Computed values

| crystal | symmetry | functional | states at Fermi level with spin-orbit coupling [per eV per atom] | cohesive energy with spin-orbit coupling [eV/atom] |
|---|---|---|---|---|
| CaHfNi4Si4 | P4/mmm | r²SCAN | 0.51 | 5.19 |